{"formula": "α-cristobalite SiO2(101) surface with 4.9 single silanol groups/nm²", "case": "reaction O-SiHMe(OEt)* + H2O → O-SiHMe(OH)* + EtOH (co-reactant's ligand exchange; following O-H* + SiHMe(OEt)2 → O-SiHMe(OEt)* + EtOH; the grafted Si is bonded to one O of the surface), simulation cell of area 1.63 nm²", "xc": "HSE06-D3(BJ)//r2SCAN+rVV10", "remark": "not checked against measurements", "initial-state adsorption energy ΔE_ads (negative if energetically favourable) [eV]": -0.77, "reaction energy from separated reactants to separated products [eV]": 0.06, "reaction energy from separated reactants to separated products at the most favorable site found [eV]": 0.01, "reaction energy from isolated reactants to adsorbed products (before desorption) [eV]": -0.78, "energy required to desorb the gaseous product [eV]": 0.84}